Calculated properties

* LaPdGe2 (Cmcm), (001) surface, 6.6 Å film: r2SCAN+D3(BJ) vacuum work function 3.80 eV
* Sc₂Ti₂Ge₂N (100) surface (I4/mmm, tetragonal), film 8.0 angstroms in thickness: r2SCAN meta-GGA vacuum work function 3.48 eV